| compound | space group | case | method | specific surface energy [J m⁻²] |
|---|---|---|---|---|
| (1 1 0) Mn2GeS4 surface | Pnma | outermost layer 2 S, subsurface GeS2 | r²SCAN | 0.73 |